Simulation summary

CdRbCO3F (space group P-6m2, No. 187) was studied in LDA (remark: doubtful: it includes the strain energy of another functional's geometry), where its heat of formation equals -1.88 eV/atom.
TaSiC2 (space group Pmm2, No. 25) was studied in r2SCAN, where its heat of formation equals 0.45 eV/atom.
PtNb (space group P2/m, No. 10) was studied in PBEsol, where its heat of formation equals -0.69 eV/atom.
Within optB88-vdW, C2N2Te4 (space group P21/c, No. 14) (remark: doubtful: it includes the strain energy of another functional's geometry) is found to have a heat of formation of 0.49 eV/atom.
PbZn2SeTe2 (space group P3m1) was studied in r2SCAN, where its heat of formation equals -0.48 eV/atom.
Pb3MgS2Se2 (space group R-3m, No. 166) was studied in LDA (remark: doubtful: it includes the strain energy of another functional's geometry), where its heat of formation equals -0.71 eV/atom.
Within r2SCAN, Sn4Cu2NbZr (space group Cmm2, No. 35) (chemically ordered, Cmm2) is found to have a heat of formation of -0.17 eV/atom.
CuCaCl4 (space group I4/mcm, No. 140) was studied in AM05 (remark: doubtful), where its heat of formation equals -1.42 eV/atom.
Within mBEEF, TiNi3SiGe (space group P-6m2) (remark: doubtful: it includes the strain energy of another functional's geometry) is found to have a heat of formation of -0.24 eV/atom.
SRO (space group P63mc, No. 186) was studied in PBEsol, where its heat of formation equals -1.83 eV/atom.
SnGe2Si3N8 (space group Cc, No. 9) was studied in PET-MAD-S 1.6 (machine-learned potential), where its heat of formation equals -0.64 eV/atom.
Within r2SCAN, Cu4AuHf (space group F-43m, No. 216) is found to have a heat of formation of -0.28 eV/atom.
AuPd5 (space group P4/mmm, No. 123) was studied in HSE06, where its heat of formation equals -0.04 eV/atom.
Within r²SCAN+rVV10, Sn3HfSSe7 (space group Cm) is found to have a heat of formation of -0.72 eV/atom.
Within PBEsol, Al4AgNi2 (space group I4mm, No. 107) is found to have a heat of formation of -0.32 eV/atom.
Within PET-OMAD-S+D3(BJ) (machine-learned potential), GaTlSeTe (space group R3m, No. 160) is found to have a heat of formation of -0.16 eV/atom.